ZrTiAs2 (space group P3m1), P3m1 order with 23% unlike pairs by PET-OMat-S (machine-learned potential) -> total energy with respect to the P-6m2 configuration with 27% unlike-atom pairs 2.839 meV/atom